Calculated properties

| Compound | Symmetry | Functional | Result |
|---|---|---|---|
| MgZn3O4 | Pm-3m | hybrid DFT (HSE06) | minimum direct CB1–CB2 splitting near the CBM (HSE06, up to 5 eV) 3.30 eV |
| O8 Sn1 Zn6 | #225 | hybrid DFT (HSE06) | minimum direct CB1–CB2 splitting near the CBM (HSE06, up to 5 eV) 3.41 eV |
| Ca2 N2 Zn1 | #139 | hybrid DFT (HSE06) | minimum direct CB1–CB2 splitting near the CBM (HSE06, up to 5 eV) 3.13 eV; averaged effective mass of the heavier carrier type with the HSE06 hybrid functional 1.19 m₀; directional contrast between electrons and holes in HSE06 2.2 |